Q: What does r²SCAN give for Lu2NbPO8 [P-42m]?
A: The highest Gamma-point phonon wavenumber of the calculated cell is 932.6 1/cm.

Q: What does GGA-PBEsol give for N3WY [Pm, no. 6]?
A: The average volume per atom is 14.9 Å³ per atom.

Task: estimate the PET-OMat-S (machine-learned potential) result for Al7As5Sb2 [I-4m2].
Answer: wavenumber of the lowest-lying optical phonon at the Brillouin zone centre (negative if imaginary) 48.09 1/cm, directionally averaged lattice thermal conductivity κL at 300 K 29.01 W m-1 K-1, basal-plane (⊥ c) lattice thermal conductivity at T = 300 K 35.01 W m-1 K-1 and isotopically pure lattice thermal conductivity κ_pure at 300 K, averaged over x, y and z 29.29 W m-1 K-1

Q: What does GGA-PBEsol give for ordered Sr0.8Ca0.2Te [I4/mmm, no. 139]?
A: The wavenumber of the lowest-lying optical phonon at the Brillouin zone centre (negative if imaginary) is 30.54 1/cm, the average ε∞ is 6.336, the directionally averaged lattice thermal conductivity κL at 300 K is 6.501 W m-1 K-1, the basal-plane (⊥ c) lattice thermal conductivity at T = 300 K is 7.300 W m-1 K-1, the isotopically pure lattice thermal conductivity κ_pure at 300 K, averaged over x, y and z is 6.661 W m-1 K-1 and the long-wavelength index of refraction (isotropic average) is 2.517.

Q: What does r²SCAN give for RbO2Cl [Cmcm] (on the lattice of CsO2Cl)?
A: The wavenumber of the lowest-lying optical phonon at the Brillouin zone centre (negative if imaginary) is 12.25 1/cm, the average ε∞ is 2.256 and the long-wavelength index of refraction (isotropic average) is 1.502.

Task: estimate the HSE06 result for AsB2K6P2Sb [P1, no. 1] (remark: doubtful: it includes the strain energy of another functional's geometry).
Answer: formation energy referenced to the P1 phases of K6B2AsP3 and K6B2Sb3As -1.134 meV per atom

Task: estimate the SevenNet-0+D3(BJ) (machine-learned potential) result for Na3ScP2O8 [C2/m].
Answer: average volume per atom 11.8 Å³ per atom

Task: estimate the PET-OMAD-S (machine-learned potential) result for InRbS2 [I4/mcm, no. 140] (remark: without LO-TO splitting).
Answer: highest Γ-point phonon frequency 332 1/cm

Task: estimate the HISS result for Hf2NbTe6 [P-31m].
Answer: computed E_gap 0.00 eV

Q: What does B3LYP give for AgCsMgTe2 [I-4m2, no. 119] (-1.5% axial strain in the [100] direction)?
A: The computed minimum direct band gap is 2.871 eV.

Task: estimate the HISS result for CsKS [R-3m] (on the lattice of CsKSe).
Answer: computed E_gap 3.13 eV

Task: estimate the optB86b-vdW result for zinc-blende OZn (-0.8% axial strain in the [110] direction).
Answer: E_strain 0.268 meV per atom and axial stress under uniaxial loading (tensile positive) -0.860 GPa

Task: estimate the HSE06 result for N3Nb2Ti2 [C2/m, no. 12].
Answer: density of states within about 0.2 eV of the Fermi energy 0.365 states/eV per atom

Task: estimate the LDA result for F4InKTl2 [Pm, no. 6].
Answer: average volume per atom 18.9 Å³ per atom

Task: estimate the HSE06 result for TiNbSn2As2 [P4mm].
Answer: computed E_gap 0.00 eV

Q: What does MS0 give for CoIrSi4 [R-3m, no. 166]?
A: The density of states within about 0.2 eV of the Fermi energy is 0.318 states/eV per atom.